| crystal | space group | method | remark | result | experiment |
|---|---|---|---|---|---|
| AlInAs2 (100) [zincblende (110)] on a Ge (110) substrate | - | r2SCAN+rVV10 with HSE06 band edges | - | valence offset (film less substrate) -0.818 eV; conduction offset (film less substrate) -0.0913 eV | - |
| interface between NiTa and amorphous Al2O3 | - | r²SCAN | a learned potential made the glass; this method failed a lab check: effective work function on HfO₂ | effective work function 3.98 eV | - |
| Fd-3m MgAl2O4(111) on P-3m1 MgAl2C2(0001) | - | r2SCAN+rVV10 with HSE06 band edges | - | valence offset (film less substrate) -3.92 eV; conduction offset (film less substrate) 0.820 eV | - |
| rhombohedral oxyfluoride-structured YOF (0001)–Mo (110) interface | - | r2SCAN+rVV10 with HSE06 band edges | - | electron barrier 2.67 eV | - |
| F-43m BN(110) on R-3m AgScO2(0001) | - | r2SCAN+rVV10 | - | work of separation 1.12 J/m²; shortest distance across 2.09 Å; interface dipole 0.821 eV | - |
| PtAl (111)/Ru (0001) interface, lattice match 2 | - | r2SCAN+rVV10 | - | work of separation 3.99 J/m²; shortest distance across 2.47 Å; contact potential -0.384 eV | - |
| hexagonal Co (10-11)/Ca2Si (100) interface | - | r2SCAN+rVV10 | - | shortest distance across 2.29 Å; interface dipole 3.19 eV | - |
| Zr6N | P-31m | r²SCAN | - | volume 20.7 Å³ per atom | - |
| Nd2O2Se (0001) contacted by Re (0001) | - | r2SCAN+rVV10 with HSE06 band edges | this method failed a lab check: a barrier's change between two metals on one substrate; 4f levels left out | electron barrier 1.28 eV; hole barrier 1.70 eV | - |
| cubic ZnS (111)A contacted by Ag (111) | - | r2SCAN+rVV10 with HSE06 band edges | this method failed a lab check: a barrier's change between two metals on one substrate | electron barrier 1.67 eV; hole barrier 1.74 eV | Ag on ZnS: Schottky barrier for electrons = 1.65 eV (300 K, vacuum cleaved, photoresponse) |
| CoAl (110)/monoclinic Al2O3 (100) interface | - | r2SCAN+rVV10 | this method failed a lab check: work of separation | work of separation 0.487 J/m² | - |
| RbErO2 (0001) on a trigonal La2O3 (0001) substrate | - | r2SCAN+rVV10 with HSE06 band edges | 4f levels left out | valence offset (film less substrate) 3.78 eV; conduction offset (film less substrate) 3.60 eV | - |
| W2B (001)/Dy (10-10) interface, lattice match 2 | - | r2SCAN+rVV10 | - | work of separation 3.52 J/m²; shortest distance across 2.79 Å; contact potential 1.73 eV | - |
| V (100)/Sr2TiO4 (001) interface, lattice match 2 | - | r2SCAN+rVV10 | - | shortest distance across 1.86 Å; interface dipole 2.87 eV | - |
| Ta contact on CdSe (10-10) | - | r2SCAN with HSE06 band edges | this method failed a lab check: a barrier's change between two contacts on one III–V crystal; this method failed a lab check: a barrier's change between two nitrides or other such compounds on Si or Ge | electron barrier -0.451 eV; hole barrier 1.87 eV | - |
| Au (110)/Ge3N4 (10-10) interface | - | r2SCAN+rVV10 | this method failed a lab check: work of separation | work of separation 1.64 J/m² | - |
| Fm-3m Au(111) on P42/mnm MoO2(100), fit 4 | - | r2SCAN+rVV10 | - | work of separation 0.553 J/m²; shortest distance across 2.39 Å; contact potential -1.04 eV | - |
| monolayer arsenene on NiAl(110) | - | r2SCAN+rVV10 with HSE06 band edges | the sheet didn't stay whole; this method failed a lab check: a barrier's change between two contacts, against spectra | electron barrier 0.682 eV; hole barrier 1.42 eV | - |
| ZrAl3 (001)/AgBr (100) interface | - | r2SCAN+rVV10 | this method failed a lab check: work of separation | work of separation 1.51 J/m² | - |
| RbCaF3 (100) contacted by Ta2Ni (211) | - | r2SCAN+rVV10 with HSE06 band edges | this method failed a lab check: a barrier's change between two metals on one substrate | electron barrier 2.22 eV; hole barrier 6.49 eV | - |
| δ-NbN (100)/BeO2H2 (001) interface | - | r2SCAN+rVV10 | this method failed a lab check: work of separation | work of separation 0.900 J/m² | - |
| HgCdTe2 (100) [zincblende (110)] on a SiGe (110) substrate | - | r2SCAN+rVV10 with HSE06 band edges | - | valence offset (film less substrate) -0.636 eV; conduction offset (film less substrate) -1.21 eV | - |
| NdSe2 (100) contacted by ZrSi2 (010) | - | r2SCAN+rVV10 with HSE06 band edges | this method failed a lab check: a barrier's change between two metals on one substrate; 4f levels left out | electron barrier -0.252 eV; hole barrier 0.696 eV | - |
| P-3m1 CaMg2N2(0001) on Pn-3m SiC2N4(111) | - | r2SCAN+rVV10 | - | shortest distance across 1.65 Å | - |
| interface between Ru3Pt and amorphous Al2O3 | - | r²SCAN | a learned potential made the glass; this method failed a lab check: effective work function on HfO₂ | effective work function 4.88 eV | - |
| Fm-3m Pt(100) on I41/a SrWO4(001) | - | r2SCAN+rVV10 | - | shortest distance across 2.16 Å; interface dipole 1.54 eV | - |
| BeSe (110)/rhombohedral LaAlO3 (11-20) interface | - | r2SCAN+rVV10 | - | work of separation 1.78 J/m²; shortest distance across 1.56 Å; interface dipole 2.24 eV | - |
| TaRu (101)/YIr2 (110) interface | - | r2SCAN+rVV10 | - | work of separation 4.54 J/m²; shortest distance across 2.49 Å; contact potential 0.0585 eV | - |
| RbHoS2 (0001) on a RuGa2 (001) substrate | - | r2SCAN+rVV10 with HSE06 band edges | 4f levels left out | valence offset (film less substrate) -0.539 eV; conduction offset (film less substrate) 2.03 eV | - |
| I-42m Cu2ZnGeSe4(001) on Pnma SrZrO3(010) | - | r2SCAN+rVV10 with HSE06 band edges | - | valence offset (film less substrate) 1.77 eV; conduction offset (film less substrate) -2.74 eV | - |
| Mo0.5W0.5S2 on PtTeS | - | HSE06 with r2SCAN's spin-orbit shift | - | calculated lower sheet's gap 1.23 eV; calculated upper sheet's gap 2.05 eV | - |
| R-3m Ca2PI(10-14) on P4mm BaTiO3(100) | - | r2SCAN+rVV10 with HSE06 band edges | - | valence offset (film less substrate) 3.08 eV; conduction offset (film less substrate) 2.13 eV | - |